Calculated properties

With ωB97M-V//ωB97X-D3(BJ), we obtain for the electron-induced cleavage of a free Cr(C₆H₆)(CO)₃ molecule into neutral Cr(C₆H₆)(CO)₂, the CO⁺ fragment ion and 2 outgoing electrons (remark: not checked against measurements; the double hybrid and the other functionals disagree; a ground state's spin is unsure) a thermochemical threshold energy at 0 K of 15.97 eV.
Calculations on BCl(NiPr₂)⁺ formation from gas-phase BCl₂(NiPr₂) (e⁻ + BCl₂(NiPr₂) → BCl(NiPr₂)⁺ + Cl + 2e⁻) with ωB97M-V//ωB97X-D3(BJ) (remark: not checked against measurements) yield a thermochemical threshold energy at 0 K of 10.91 eV.
With PBE0-D3(BJ)//ωB97X-D3(BJ), we obtain for the gas-phase dissociative electron attachment e⁻ + Si(GeH3)(NMe2)3 → Si(GeH3)(NMe2)2⁻ + NMe2 (remark: not checked against measurements) a thermochemical threshold energy at 0 K of 2.51 eV.
With r²SCAN-D4//ωB97X-D3(BJ), we obtain for the gas-phase dissociative ionization e⁻ + Ru(vtms)(CO)4 → Ru(vtms)(CO)3 + CO⁺ + 2 e⁻ (vtms: vinyltrimethylsilane) (remark: not checked against measurements) a thermochemical threshold energy at 0 K of 15.24 eV.
With PBE0-D3(BJ)//ωB97X-D3(BJ), we obtain for the gas-phase ion-pair formation e⁻ + W(C2Me2)(CO)5 → W(C2Me2)(CO)4⁻ + CO⁺ + e⁻ (C2Me2: 2-butyne) (remark: not checked against measurements) a thermochemical threshold energy at 0 K of 13.82 eV.
With PBE0-D3(BJ)//ωB97X-D3(BJ), we obtain for the gas-phase dissociative ionization e⁻ + MnCp(CO)(SMe2) → Mn(CO)(SMe2) + Cp⁺ + 2 e⁻ (remark: not checked against measurements) a thermochemical threshold energy at 0 K of 11.78 eV.
With B2GP-PLYP-D3(BJ)//ωB97X-D3(BJ), we obtain for the gas-phase dissociative ionization e⁻ + FeCpEt(CO)2 → FeEt(CO)2 + Cp⁺ + 2 e⁻ (remark: not checked against measurements; spin-contaminated) a thermochemical threshold energy at 0 K of 11.78 eV.
Calculations on the gas-phase dissociative ionization e⁻ + Te(NH2)(NEt2) → Te(NEt2)⁺ + NH2 + 2 e⁻ with PBE0-D3(BJ)//ωB97X-D3(BJ) (remark: not checked against measurements; a ground state's spin is unsure) yield a thermochemical threshold energy at 0 K of 9.37 eV.
Calculations on the gas-phase dissociative electron attachment e⁻ + Hf(OMe)4(py) → Hf(OMe)4⁻ + pyridine (py: pyridine) with B2GP-PLYP-D3(BJ)//ωB97X-D3(BJ) (remark: not checked against measurements) yield a thermochemical threshold energy at 0 K of 1.54 eV.
With B2GP-PLYP-D3(BJ)//ωB97X-D3(BJ), we obtain for the gas-phase dissociative ionization e⁻ + NbPhF4 → NbPhF3 + F⁺ + 2 e⁻ (remark: not checked against measurements) a thermochemical threshold energy at 0 K of 22.79 eV.
With CCSD(T)//ωB97X-D3(BJ), we obtain for the gas-phase dissociative electron attachment e⁻ + AlCl2(StBu) → AlCl2⁻ + StBu (remark: not checked against measurements) a thermochemical threshold energy at 0 K of 1.53 eV.
With B2GP-PLYP-D3(BJ)//ωB97X-D3(BJ), we obtain for the gas-phase dissociative ionization e⁻ + Al(OH)(Me-amd)2 → Al(Me-amd)2 + OH⁺ + 2 e⁻ (Me-amd: N,N'-dimethylacetamidinato) (remark: not checked against measurements) a thermochemical threshold energy at 0 K of 18.60 eV.
With ωB97M-V//ωB97X-D3(BJ), we obtain for the gas-phase ion-pair formation e⁻ + Co(CO)2(NO)(SMe2) → Co(CO)2(SMe2)⁺ + NO⁻ + e⁻ (remark: not checked against measurements; spin-contaminated) a thermochemical threshold energy at 0 K of 7.44 eV.
Calculations on the gas-phase dissociative electron attachment e⁻ + NbPhF4 → NbPhF3 + F⁻ with B2GP-PLYP-D3(BJ)//ωB97X-D3(BJ) (remark: not checked against measurements) yield a thermochemical threshold energy at 0 K of 2.07 eV.
With ωB97M-V//ωB97X-D3(BJ), we obtain for the gas-phase dissociative electron attachment e⁻ + ScCl3(PMe3) → ScCl2(PMe3) + Cl⁻ (remark: not checked against measurements) a thermochemical threshold energy at 0 K of 1.76 eV.
With CCSD(T)//ωB97X-D3(BJ), we obtain for the gas-phase dissociative ionization e⁻ + SiF3(StBu) → SiF2(StBu)⁺ + F + 2 e⁻ (remark: not checked against measurements) a thermochemical threshold energy at 0 K of 14.08 eV.